At the DFT (PBEsol) level, the point defect V_{Ta}^× in TaTi3C4 (space group #65) (periodic cell with 48 atoms) shows an electronic density of states near the Fermi level (within about 0.4 eV) of 0.238 states/eV per atom.